AgPdZnSi₂ [C2, monoclinic] by rev-vdW-DF2 → electronic DOS in a window of about ±0.4 eV centered on the Fermi energy 0.270 states/eV per atom
V₆RhPt [Pm-3, cubic], Ir dopant on a Rh site (Ir_Rh), substituted fraction x = 1/4 by MS1 → electronic DOS in a window of about ±0.4 eV centered on the Fermi energy 0.977 states/eV per atom
In₄PN₃ [P6₃mc, hexagonal] by HSE (remark: doubtful: it includes the strain energy of another functional's geometry) → formation energy per atom 0.0 eV per atom
LaPt4CuGa2 [C2/m] by OFR2 → calculated bandgap energy 0.0 eV
RbLiCd3O4 [Cm] by GAM → directionally averaged hole effective mass (harmonic mean) 0.986 mₑ
SnAg [P6₃/mmc, hexagonal] by HSEsol → cell volume per atom 22 A^3/atom
CaLa2ZrO6 [R-3], (10-10) surface, 5.2 Å film by r2SCAN+D3(BJ)-ATM (remark: doubtful: it includes the strain energy of another functional's geometry) → γ_surf 1.3 J/m2
spinel Yb₂MnSe₄ by GGA-PBEsol (remark: doubtful) → electronic DOS in a window of about ±0.4 eV centered on the Fermi energy 2.455 states/eV per atom, spin polarisation near the Fermi level 65.43 %
Sr₂TeBr₂ [P-3m1, trigonal], neutral missing Br atom (V_Br), vs. pure elements, 30 atoms/cell by MACE-MPA-0 (machine-learned potential) (remark: doubtful: it includes the strain energy of another functional's geometry) → E_f 3.6 eV
ScZr₄N [P-1, triclinic] by r²SCAN → electronic DOS in a window of about ±0.4 eV centered on the Fermi energy 0.888 states/eV per atom
LaPdSb₂ [P4/nmm, tetragonal], (100) facet, 6.7-Å-thick slab by r²SCAN → γ_surf 0.9 J/m2
La₄O [R-3m, rhombohedral], Cl dopant on an O site (Cl_O), substituted fraction x = 1/7 by HSE → electronic DOS in a window of about ±0.4 eV centered on the Fermi energy 0.857 states/eV per atom
MgMn₆P₄ [P-6m2, hexagonal], neutral antisite Mg on the P sublattice (Mg_P) (6-fold site), vs. pure elements, 33 atoms/cell by GGA-PBEsol → E_f 4.2 eV
RbLiZnSe2 [I-4m2], neutral Zn vacancy, 25-atom cell by HSE (remark: doubtful: differences from other cells or methods may come from unequal k-meshes, smearings or other settings) → calculated largest energy gap near the Fermi level 3.111 eV
PdAu₅InSb [Amm2, orthorhombic] by MACE-MPA-0 (machine-learned potential) → formation energy per atom -0.1 eV per atom
LiBa₂RuO₆ [Fm-3m, cubic], (110) facet, 5.6-Å-thick slab by HSE → magnetic moment 0.1 μB/atom
SiSe [Cmc2₁, orthorhombic] by HSE06+D3 (remark: doubtful) → calculated E_g^dir 0.715 eV, directionally averaged hole effective mass (harmonic mean) 0.361 mₑ
SrS₃ [Aea2, orthorhombic], (010) facet, 4.0-Å-thick slab by MACE-MPA-0 (machine-learned potential) → γ_surf 0.3 J/m2
ZrMo₂B₄ [Immm, orthorhombic], (100) facet, 7.8-Å-thick slab by mBEEF → electronic DOS in a window of about ±0.2 eV centered on the Fermi energy 0.440 states/eV per atom
V₄W [R-3m, rhombohedral], (11-20) facet, 8.5-Å-thick slab by optB86b-vdW (remark: doubtful: it includes the strain energy of another functional's geometry) → γ_surf 2.9 J/m2
Al4ZrTiO10 [Amm2], neutral Al vacancy (site 1 of 2), 48-atom cell by GGA-PBEsol → total spin moment per cell 3 Bohr magnetons, maximum site-projected spin moment 0.563 Bohr magnetons
Hf₄Ru₃Ir [I4/mmm, tetragonal], (100) facet, 11.4-Å-thick slab by HISS → electronic DOS in a window of about ±0.2 eV centered on the Fermi energy 0.348 states/eV per atom
Ba3SiO5 [I4/mcm], Co substituting for Si, 1 in 4 by PBE0 (remark: doubtful) → calculated largest energy gap near the Fermi level 2.992 eV
Hf₃Se₂Te₄ [P3m1, trigonal] by HSE06+D3(BJ) (remark: doubtful) → electronic DOS in a window of about ±0.4 eV centered on the Fermi energy 0.109 states/eV per atom